Calculated properties

SrLiN [P42/mmc] was studied in r2SCAN, where its static dielectric constant equals 12.4.
Within r2SCAN, double perovskite RuLuBa2O6 is found to have a rms displacement along one axis at 0 K (Ba) of 0.036 Å, a rms displacement along one axis at 0 K (Lu) of 0.028 Å, a rms displacement along one axis at 0 K (Ru) of 0.028 Å and a rms displacement along one axis at 0 K (O) of 0.060 Å.